{"formula": "CsKSiF6", "sg": "F-43m, no. 216", "case": "(110) surface plane, film thickness 6.1 Å", "xc": "DFT-PBEsol", "average nearest-neighbor distance [Å]": 1.948, "z_max − z_min of the slab's atomic positions [Å]": 4.868, "closest atom–atom distance [Å]": 1.692}
{"formula": "Co2NiSi6", "sg": "I4/mmm", "case": "(100) surface, 7.6 Å film", "xc": "DFT-PBE", "average nearest-neighbor distance [Å]": 2.314, "z_max − z_min of the slab's atomic positions [Å]": 6.045, "closest atom–atom distance [Å]": 2.264}
{"formula": "FeAl", "sg": "Pm-3m, no. 221", "case": "(110) surface plane, film thickness 6.1 Å", "xc": "DFT-PBE", "average nearest-neighbor distance [Å]": 2.480, "z_max − z_min of the slab's atomic positions [Å]": 4.306, "closest atom–atom distance [Å]": 2.467}
{"formula": "In2AgSn", "sg": "P4/mmm, no. 123", "case": "(110) surface plane, film thickness 7.0 Å", "xc": "DFT-PBE", "average nearest-neighbor distance [Å]": 3.070, "z_max − z_min of the slab's atomic positions [Å]": 5.091, "closest atom–atom distance [Å]": 2.913}
{"formula": "Th2Al", "sg": "I4/mcm", "case": "(101) surface, 6.7 Å film", "xc": "DFT-r2SCAN", "average nearest-neighbor distance [Å]": 3.047, "z_max − z_min of the slab's atomic positions [Å]": 5.086, "closest atom–atom distance [Å]": 2.840}
{"formula": "Hf2ZrMoSe4Te4", "case": "2D form", "xc": "DFT-PBEsol", "average nearest-neighbor distance [Å]": 2.666, "geometric thickness (center to center of the outermost atoms) [Å]": 3.503, "unit-cell parameter a [Å]": 7.337, "b [Å]": 12.74, "avg. distance from Zr to its 6 NNs [Å]": 2.760, "avg. distance from Mo to its 6 NNs [Å]": 2.674}
{"formula": "CoSBr", "sg": "Pmmn, no. 59", "case": "2D form, number of layers: 2", "xc": "rev-vdW-DF2", "average nearest-neighbor distance [Å]": 2.287, "geometric thickness (center to center of the outermost atoms) [Å]": 13.35, "mean interlayer distance [Å]": 7.931}
{"formula": "Ga2GeSiO7", "sg": "Cm, no. 8", "case": "(010) surface plane, film thickness 4.1 Å", "xc": "DFT-PBEsol", "average nearest-neighbor distance [Å]": 1.756, "z_max − z_min of the slab's atomic positions [Å]": 3.106, "closest atom–atom distance [Å]": 1.634}
{"formula": "PtSn2", "case": "(111) slab, thickness ~11 Å, Ag replacing the outermost Sn atoms", "xc": "DFT-PBEsol", "average nearest-neighbor distance [Å]": 2.667, "geometric thickness (center to center of the outermost atoms) [Å]": 8.327, "substituent–host nearest-neighbor distance in the film [Å]": 2.729}
{"formula": "TiSiO4", "sg": "F-43m, no. 216", "xc": "DFT-r2SCAN", "average nearest-neighbor distance [Å]": 1.648, "avg. distance from Ti to its 4 NNs [Å]": 1.798}
{"formula": "AgScS2", "sg": "R3m", "case": "(11-20) surface, 3.8 Å film", "xc": "DFT-PBE", "average nearest-neighbor distance [Å]": 2.453, "z_max − z_min of the slab's atomic positions [Å]": 2.326, "closest atom–atom distance [Å]": 2.428}
{"formula": "MnP-type NiSi", "sg": "Pnma, no. 62", "case": "(001) surface plane, film thickness 5.6 Å", "xc": "DFT-PBE", "average nearest-neighbor distance [Å]": 2.249, "z_max − z_min of the slab's atomic positions [Å]": 4.006, "closest atom–atom distance [Å]": 2.224}
{"formula": "hcp Ru", "sg": "P63/mmc", "case": "(10-10) surface, 18.6 Å film", "xc": "DFT-PBEsol", "average nearest-neighbor distance [Å]": 2.616, "z_max − z_min of the slab's atomic positions [Å]": 16.87, "closest atom–atom distance [Å]": 2.587}
{"formula": "NiAg3", "case": "(111) slab, thickness ~9 Å, Cu replacing the outermost Ag atoms", "xc": "DFT-PBEsol", "average nearest-neighbor distance [Å]": 2.549, "geometric thickness (center to center of the outermost atoms) [Å]": 6.349, "substituent–host nearest-neighbor distance in the film [Å]": 2.492}
{"formula": "MoSeTe", "sg": "P6_3mc, no. 186", "case": "2D form, number of layers: 4", "xc": "PBE+D3(BJ)", "average nearest-neighbor distance [Å]": 2.598, "geometric thickness (center to center of the outermost atoms) [Å]": 23.31, "mean interlayer distance [Å]": 6.604}
{"formula": "CuAl", "case": "(110) slab, thickness ~10 Å, Bi replacing the outermost Al atoms", "xc": "DFT-PBE", "average nearest-neighbor distance [Å]": 2.591, "geometric thickness (center to center of the outermost atoms) [Å]": 9.308, "substituent–host nearest-neighbor distance in the film [Å]": 2.787}